Task: estimate the PET-OMat-S (machine-learned potential) result for cubic Cu₂AuAl (Fm3̄m) (under 5 GPa).
Answer: minimum optical phonon frequency ω_min at the Γ point (imaginary modes negative) 159.6 1/cm